Calculated properties

H-covered Ge(110), reaction SiCl2(g) + H* → SiHCl2* (insertion in a surface bond) at a surface Ge atom, 1.36 nm² cell | rev-vdW-DF2//r2SCAN+rVV10 (remark: not checked against measurements) | energy of adsorption before reaction, with negative values for bound states: -0.59 eV | reaction energy relative to the separated reactants: -1.77 eV
a-SiO$_2$ slab carrying 1.4 free OH per nm² of surface, etch step (*O)3Si(OH) + HCl(g) → (*O)3SiCl + H2O(g) (HCl replacing OH), initial coordination shell of the reacting Si: 4 O at 1.62, 1.64, 1.64 and 1.66 Å, scissile bond 1.62 Å, supercell area 1.45 nm² | HSE06-D3(BJ)//r2SCAN+rVV10 with a CCSD(T) cluster correction (remark: not checked against measurements; one patch of a glass that a learned potential made; one site of one small amorphous model; the surface is metastable, as it has a lower form) | energy change on adsorption of the intact reactant (negative if bound): -0.38 eV